Computed values

At the GGA-PBEsol level, the A step (close-packed, with a square microfacet) on the Ti-ended (111) surface of TiN in Fm-3m (unreconstructed, one layer high, from the vicinal (335) surface with terraces 9.5 Å wide, lowest-energy edge termination in PBEsol at midway chemical potentials, whose least coordinated atom is N with 3 neighbours, with 1.3 more N atoms per period than the crystal and its terraces would have, for the N atom with 3 neighbours within 2.53 Å) shows an outward displacement from the bulk site (normal to the vicinal surface) of -0.18 Å and a mean change in its bond lengths from the bulk of -9.0 %.